Calculated properties

- star-C4 adsorbed on Si-terminated NbSi2(10-12), star-C4: three bare carbon atoms around a fourth: r2SCAN+rVV10//rev-vdW-DF2 (remark: the same calculation in rev-vdW-DF2 missed its lab check) formation energy relative to CH4(g) and H2(g) 6.57 eV
- isolated neutral Se–Y atom pair, lowest state found, repulsive part of V(R), classical collision of moving Y with stationary Se, lab-frame projectile energy: scalar-relativistic r2SCAN (remark: not checked against measurements) stopping cross section due to elastic nuclear collisions at 213 eV 498 eV Å², stopping cross section due to elastic nuclear collisions at 638 eV 907 eV Å², stopping cross section due to elastic nuclear collisions at 2126 eV 1580 eV Å², stopping cross section due to elastic nuclear collisions at 6377 eV 2520 eV Å²
- gas-phase bond fission of HOF yielding OF + H: CCSD(T)//ωB97X-D3(BJ) (remark: not checked against measurements) bond strength (BDE, 0 K) 4.22 eV
- magnesium oxide (MgO) (space group Fm-3m, #225), vacancy-Li pair (V_Mg–Li_Mg), most stable configuration of each charge state: HSEsol (remark: not checked against measurements) (0/-1) CTL above the VBM 1.41 eV, pressure coefficient of ε(0/-1) − E_V -13 meV/GPa, pressure coefficient of E_C − ε(0/-1) 77 meV/GPa